Simulation summary

compound; space group; system; theory; result
CuIr2; P-3m1, no. 164; -; HSE; E_form 0.09 eV per atom
Mn2CdSi; P4/mmm, no. 123; -; GGA-PBEsol; lowest zone-centre optic mode frequency (negative when imaginary) 113.0 cm⁻¹
Nb4Mo3Ru; Pmmm, no. 47; -; MACE-MPA-0 (machine-learned potential); E_form -0.19 eV per atom
ZrTiAu; Imma, no. 74; -; PET-OMAD-S (machine-learned potential); E_form -0.37 eV per atom
SrGdZn2Ga2; P-3m1; -; r²SCAN; E_form -0.54 eV per atom
Ge2N2O; Cmc2_1, no. 36; ε_[010] = +2%, uniaxial; GGA-PBEsol; "strain energy 2.426 meV atom⁻¹; uniaxial tensile stress (negative in compression) 2.988 GPa"
LiInS2; P-4m2, no. 115; -; r²SCAN; E_form -1.15 eV per atom
CuAl5O8; F-43m, no. 216; -; HSE; E_form -2.78 eV per atom